We ran HSE06 on the neutral N vacancy (V(N)) (site 4 of 4) in AlN8ScY6 [P2/m] (supercell size: 32 atoms) and found that its calculated maximum bandgap in the neighbourhood of the Fermi energy is 0.729 eV and its calculated ε(lowest unoccupied) − ε(highest occupied) is 0.000 eV.

When MnNiCo6B4 [Amm2] is calculated with mBEEF (remark: doubtful: it includes the strain energy of another functional's geometry), the formation energy from the elements is -0.21 eV atom⁻¹.

When Bi substituting for Sn in BeAg2SnSe4 [I-42m] (1 in 4) is calculated with LDA, the calculated ε(lowest unoccupied) − ε(highest occupied) is 0.000 eV.

We ran HSE06 on Lu2MgO6Ti(010) [P2_1/c] (5.5 Å thick film) and found that its mean distance to the closest neighbouring atom is 1.944 Å, its extent of the slab's atomic coordinates along the surface normal is 4.872 Å and its shortest interatomic distance is 1.805 Å.